Computed values

Cd5S4Te2Zn in P3m1, neutral Cd vacancy (V(Cd)) (site 2 of 5), supercell of 36 atoms by r²SCAN → average outward displacement of the defect's nearest neighbors -0.320 Å, maximum atomic displacement in the host lattice 0.370 Å